Simulation summary

Calculations on substitutional tin (Sn_Ga) with additional hydrogen near the a-HfO₂/a-InGaZnO₄ heterointerface (2.9 Å into the a-InGaZnO₄ from interface 1) with HSE06 (remark: one site in one model; not checked against measurements) yield an energy required to remove the H atom to a free atom, with the Fermi level at the VBM of amorphous InGaZnO₄ of 5.48 eV, a binding energy Eb referenced to an isolated H atom, positive for a bound state, for the Fermi level at the middle of the amorphous InGaZnO₄ band gap of 4.17 eV and a H binding energy with EF at the conduction band edge of a-InGaZnO₄ (free-atom reference, positive = bound) of 2.86 eV. With rev-vdW-DF2, we obtain for CH₃NHC on Mo(110) (remark: this method missed its lab check) a ΔE_form with CH₄, NH₃ and H₂ gases as the energy reference of 1.11 eV. With scalar-relativistic r2SCAN, we obtain for an isolated pair of neutral S and W atoms (lowest electronic state found) a highest occupied molecular orbital (HOMO) energy at r = 0.25 Å of -4.57 eV, a highest occupied molecular orbital (HOMO) energy at r = 0.3 Å of -3.40 eV, a highest occupied molecular orbital (HOMO) energy at r = 0.35 Å of -3.96 eV, a highest occupied molecular orbital (HOMO) energy at r = 0.4 Å of -3.46 eV, a highest occupied molecular orbital (HOMO) energy at r = 0.45 Å of -4.40 eV and a highest occupied molecular orbital (HOMO) energy at r = 0.5 Å of -4.33 eV. With r2SCAN+rVV10, we obtain for CH2 adsorbed on amorphous Al2O3 with 7.2 OH per nm² (coverage 0.90 per nm², intact) (remark: one small patch, and a learned potential made the glass; the surface is metastable, as it has a lower form; at best metastable, as a reacted form is lower in r2SCAN+rVV10; a bond of the surface opens) a Q_Bader(adsorbate), net of -0.22 e, a shift in the local vacuum level above the surface upon adsorption of -0.64 eV and an absolute net spin population of the adsorbate from Hirshfeld analysis of 0.00 μB.